## SiGe7 (space group P3m1)
PBEsol results
volumetric mass density: 4.941 g/cm³
average nearest-neighbor distance ⟨d_NN⟩: 2.441 Å
cell length a: 3.987 Å
unit cell dimension c: 13.09 Å
average of the 4 shortest interatomic distances from the Si site: 2.429 Å